Simulation summary

rhombohedral Y2Cr2Co15 (R-3m) by DFT-r2SCAN -> electrons per atom (filled shells, Y 4d) 2.4, band centre from the Fermi level (filled shells, Y 4d) -2.78 eV, electrons per atom (filled shells, Cr 3d) 5.3, band centre from the Fermi level (filled shells, Cr 3d) -2.34 eV, electrons per atom (filled shells, Co 3d) 7.7, band centre from the Fermi level (filled shells, Co 3d) -2.84 eV
LaFeSi2 (Cmcm) by DFT-r2SCAN -> electrons per atom (filled shells, Si 3p) 2.9, band centre from the Fermi level (filled shells, Si 3p) -3.37 eV
rhombohedral Cr2RhC (R3m) by DFT-r2SCAN -> electrons per atom (filled shells, Cr 3d) 5.0, band centre from the Fermi level (filled shells, Cr 3d) -2.78 eV, electrons per atom (filled shells, Rh 4d) 8.2, band centre from the Fermi level (filled shells, Rh 4d) -3.03 eV, electrons per atom (filled shells, C 2p) 3.2, band centre from the Fermi level (filled shells, C 2p) -5.06 eV
rhombohedral CsGdNb6Cl18 (R3) by r2SCAN+rVV10 -> electrons per atom (filled shells, Cs 5p) 6.0, band centre from the valence band top (filled shells, Cs 5p) -8.47 eV, electrons per atom (filled shells, Gd 5d) 1.6, electrons per atom (filled shells, Gd 4f) 7.1, band centre from the valence band top (filled shells, Gd 4f) -5.59 eV, electrons per atom (filled shells, Nb 4d) 3.8
monoclinic Ca6MgAg5 (P2/m) by DFT-r2SCAN -> electrons per atom (filled shells, Ag 4d) 9.9, band centre from the Fermi level (filled shells, Ag 4d) -4.95 eV
monoclinic potassium thiogallate (KGaS2) (C2/c) by DFT-r2SCAN -> electrons per atom (filled shells, K 3p) 6.0, band centre from the valence band top (filled shells, K 3p) -12.87 eV, electrons per atom (filled shells, Ga 4s) 0.9, band centre from the valence band top (filled shells, Ga 4s) -7.04 eV, electrons per atom (filled shells, Ga 4p) 1.7, electrons per atom (filled shells, S 3p) 4.8
trigonal Na2SnTeO6 (P-31c) by DFT-r2SCAN -> electrons per atom (filled shells, Te 5p) 1.3, band centre from the valence band top (filled shells, Te 5p) -4.62 eV, electrons per atom (filled shells, O 2p) 5.0, band centre from the valence band top (filled shells, O 2p) -1.77 eV
monoclinic V2Co3Pt4 (C2/m) by DFT-r2SCAN -> electrons per atom (filled shells, V 3d) 3.9, band centre from the Fermi level (filled shells, V 3d) -2.34 eV, electrons per atom (filled shells, Co 3d) 7.7, band centre from the Fermi level (filled shells, Co 3d) -2.68 eV, electrons per atom (filled shells, Pt 5d) 8.9, band centre from the Fermi level (filled shells, Pt 5d) -4.22 eV